Simulation summary

Compound	Symmetry	Case	experiment	Method	Theoretical lowest direct bandgap [eV]
(100) Al4InAs3Sb2 surface	Imm2	8.4 Å film	-	HSE12s	1.666
LiC2HO2	P-1	(010) surface, 9.4 Å film	-	DFT (r2SCAN)	3.558
(010) ZnCd3S3Se surface	Cm	4.1 Å film	-	DFT (r2SCAN)	2.832
silver tin selenide Ag2SnSe3	Cmc21	-	-	r2SCAN+D3(BJ)-ATM	0.206
rhodium bismuth selenide RhBiSe	P213	-	-	optB86b-vdW	0.671
tin mercury sulfide SnHgS2	P-3m1	(11-20) surface plane, 5.4 Å film	-	GLLB-SC	2.233
(110) K3BAs2 surface	C2/c	6.3 Å film	-	HISS	2.067
strontium calcium oxide Sr5CaO6	C2/m	(010) surface plane, 16.1 Å film	-	hybrid DFT (HSE06)	2.846
Y2O2BrI	P4mm	2D sheet, 1 layer	-	rVV10	3.549
NaKGe2As2	P3m1	-	-	HSE03	0.920
(100) cadmium telluride surface	Pmmn	11.5 Å film	bulk CdTe (zinc blende, F-43m): band gap 1.5 eV	HSEsol+SOC	1.880
Hf2S3Se	P-3m1	2D sheet, 2 layers	-	vdW-DF3-opt2	0.832